Simulation summary

(010)-oriented orthorhombic Y2S3 surface in Pnma, No. 62, 5.7 Å slab; PBEsol; electron affinity 3.83 eV
(110)-oriented cubic NpO2 surface in Fm-3m, No. 225, 5.6 Å slab; HISS; electron affinity 1.08 eV
YZnPS, As_S center in a sheet, 1 out of 8; r2SCAN+D3(BJ)-ATM (remark: doubtful); electron affinity 5.94 eV
monoclinic MnTe2S6 in C2/m, No. 12, 2D sheet, thickness 1 layer; HSE06; electron affinity 5.69 eV
(100)-oriented orthorhombic Cu2SiS3 surface in Cmc21, No. 36, 5.4 Å slab; HSE06; electron affinity 3.25 eV
(010)-oriented monoclinic BaLaCuS3 surface in P21/m, No. 11, 8.1 Å slab; PBEsol; electron affinity 2.71 eV
(010)-oriented orthorhombic KAuSe surface in Cmcm, No. 63, 4.1 Å slab; HSEsol; electron affinity 1.56 eV
Ge2SSe, v_Se⁰ center in a sheet, 32-site supercell; EV93; electron affinity 3.20 eV
Ag2HfCl6, v_Hf⁰ center in a sheet, 36-site supercell; HSE06; electron affinity 6.66 eV
(100)-oriented tetragonal FrLiZnPo2 surface in I-4m2, No. 119, 4.6 Å slab; HSE06; electron affinity 2.94 eV
Hf2N2O in P21/m, (010) surface, 6.8 Å film; LDA; electron affinity 2.85 eV
AgInSeTe in R3m, (11-20) surface, 4.4 Å film; HSE06; electron affinity 3.67 eV
monoclinic Mo2STe3 in C2/m, No. 12, 2D sheet, thickness 1 layer; HLE17 (remark: doubtful); electron affinity 5.46 eV
(11-20)-oriented layered LiRhO2 surface in R-3m, No. 166, 4.6 Å slab; vdW-DF2; electron affinity 4.62 eV
(110)-oriented tetragonal NiAlS2 surface in I-42d, No. 122, 7.3 Å slab; mBEEF; electron affinity 4.88 eV
(010)-oriented monoclinic Ge3SiC surface in Cm, No. 8, 7.3 Å slab; optB88-vdW; electron affinity 4.57 eV
KAsF6 in R-3m, (11-20) surface, 3.7 Å film; WC; electron affinity 4.28 eV
(100)-oriented orthorhombic RbNa2AuO2 surface in Pnnm, No. 58, 11.2 Å slab; HSE06; electron affinity 1.71 eV
CaPb2Br6, Se_Br center (next to 3 Pb) in a sheet, 1 out of 18; LDA; electron affinity 6.49 eV
rhombohedral LaH2Cl in R-3m, No. 166, 2D sheet, number of layers: 3; HISS; electron affinity 3.40 eV
PbI2 in P3m1, sheet, 3 layers; HSE12; electron affinity 3.56 eV
AgHg2InS4 in Cm, (010) surface, 10.3 Å film; HSE06; electron affinity 4.48 eV
(11-20)-oriented rhombohedral Cd3HgZnS5 surface in R3m, No. 160, 4.1 Å slab; HSE06; electron affinity 3.59 eV
monoclinic ScClI2 in C2/m, No. 12, 2D sheet, number of layers: 2; HSE06+D3; electron affinity 3.63 eV